| crystal | symmetry | method | ΔEf [eV atom⁻¹] |
|---|---|---|---|
| Bi2SbAsS6Se2 | P1, triclinic | r²SCAN | -0.15 |
| K2NbBr4I2 | I4/mmm, tetragonal | SOGGA | -1.27 |
| AgAuIn2Te4 | I-4 | GGA-PBEsol | -0.20 |
| Ag2ZnCl4 | Aem2, orthorhombic | GGA-PBEsol | -0.70 |